Simulation summary

Compound	Symmetry	Case	Theory	Remark	Result
Sn₂Ag₃Au₃	Pm, no. 6	-	GGA-PBE	-	N(EF) 0.306 states/eV per atom
NiCeSrO₄	I4mm, no. 107	-	revTPSS	-	maximum local spin moment 1.198 μB
Sn₇S₂Se₅	C2/m, no. 12	on the lattice of Ge7S2Se5	GGA-PBEsol	-	⟨dNN⟩ 2.718 Å; average Sn-site bond length (6 nearest neighbors) 2.750 Å
ZrSiO₄	P2, no. 3	-	AM05	doubtful	directionally averaged hole effective mass (harmonic mean) 2.232 m0